Calculated properties

The (301) surface of CoSi (P213) (outer planes as cut: Co/Si/Si/Si2 at depths of 0.0/0.3/0.4/0.6 Å) was studied in optB88-vdW//rev-vdW-DF2 (remark: not checked against measurements), where its γ<sub>surf</sub> (at mid-range chemical potentials) equals 2.3 J m-2.

a free-standing (100) film of 3 cation layers cut from body-centred tetragonal (P42/mnm) AlN (indexed on a 5.3 × 5.3 × 3.1 Å cell, bare) was studied in r2SCAN+rVV10 (remark: not checked against measurements), where its γ<sub>surf</sub> (mean of both faces) equals 1.9 J m-2, its energy referenced to the bulk hexagonal wurtzite (P63mc) crystal equals 713.1 meV per cation, its energy of the crystal that it was cut from relative to the bulk wurtzite (P63mc) phase equals 71.5 meV per cation and its absolute difference in E<sub>vac</sub> between the top and bottom surfaces equals 0.00 eV.